Computed values

RPBE on rescaled r2SCAN geometries run on HfB2 in P6/mmm, hydrogen in an interstitial position, P_H2 = 1 bar, solid solution only, compounds not considered (remark: not checked against measurements) finished: log₁₀ solubility of H (H/host atomic ratio) at 100 °C = -28.9, log₁₀ solubility of H (H/host atomic ratio) at 400 °C = -17.6, log₁₀ solubility of H (H/host atomic ratio) at 800 °C = -12.4